r2SCAN gives CuSiAsS in Pca2₁, No. 29 a total magnetic moment per atom of 0.00 μB/atom.